First-principles data

amorphous SiO2 with 4.1 OH per nm², C atom (in a molecule with no bond to the surface; bonded to 3 H and C; one of 3 alike) of intact adsorbed dicobalt hexacarbonyl tert-butylacetylene, coverage 0.69 per nm² by r²SCAN ΔSCF on r²SCAN+rVV10 geometries (remark: its lab check passed, but had no case like this; one small patch, and a learned potential made the glass; the surface is metastable, as it has a lower form) → C 1s XPS peak position on a binding-energy scale zeroed at the adsorbate-free surface's vacuum level and calibrated with one measured line 289.31 eV